compound, space group, system, theory, remark, result
TiSSe, P3m1, -, rVV10, -, electronic DOS in a window of about ±0.2 eV centered on the Fermi energy 0.286 states/eV per atom
PtSe, P42/mmc, -, PET-MAD-S 1.6 (machine-learned potential), -, volume 22 Å³/atom
Ga4AsPSb2, I-4, +1.5% uniaxial strain along [100], PBEsol, without LO-TO splitting, highest Γ-point phonon frequency 337 cm-1
RbNaSb2S4, C2, -, HSE06, -, computed minimum direct band gap 2.330 eV
HgBeZn2S2Se2, P2, [001]–[010] shear strain: +3%, PET-MAD-S 1.6 (machine-learned potential), -, energy difference ΔE with respect to the unstrained lattice 2.015 meV per atom; shear stress 1.059 GPa
NbV3Ni8, Immm, -0.5% equibiaxial strain in (001), PBEsol, without LO-TO splitting, highest Γ-point phonon frequency 291 cm-1
Al5P3As2, R3m, "under biaxial strain of +2.4% in the (0001) plane, other dimensions fixed", PBEsol, -, computed VBM–CBM gap 1.4 eV
MgZnTe2, Pmc2_1, -1.2% equibiaxial strain in (100), PBEsol, -, low-frequency dielectric constant 9
Ti6In2O, P-3m1, -, r²SCAN, -, ΔH_f -0.8 eV atom⁻¹
MgZn3STe3, R3m, constrained to the CdZn3STe3 lattice, r²SCAN, -, mean NN distance 2.520 Å; mean bond length between the Mg site and its 4 nearest neighbours 2.696 Å
ScHfTi2N4, P2/m, -, WC, -, computed VBM–CBM gap 0.0 eV
Hg6SeTe5, P3m1, -, r²SCAN, -, ΔH_f -0.2 eV atom⁻¹
wolframite-type GaTaO4, P2/c, uniaxial strain ∥ [100]: +1%, r²SCAN, -, volume 11 Å³/atom
Li2SnN2, P-3m1, -, r²SCAN, -, mass density 5.332 g/cc; mean NN distance 2.094 Å; cell parameter a 3.260 Å; cell length c 5.435 Å; mean bond length between the Sn site and its 6 nearest neighbours 2.248 Å
IrSbP, P2_1/c, -, r²SCAN, -, conduction-band effective mass 1.41 m_0
Hg4STe3, R3m, -, LDA, -, ΔH_f -0.1 eV atom⁻¹